| Formula | Symmetry | Theory | Remark | ΔHf [eV/atom] |
|---|---|---|---|---|
| Tl2CuAuI6 | I4/mmm | GGA-PBEsol | - | -0.42 |
| KLiZnS₂ | I4̄m2 | GGA-PBEsol | - | -1.15 |
| Hf₂N₂Se | Immm | vdW-DF3-opt1 | - | -1.81 |
| Mo₂Hf₂C₃ | R3m | vdW-DF-C09 | doubtful: it includes the strain energy of another functional's geometry | -0.51 |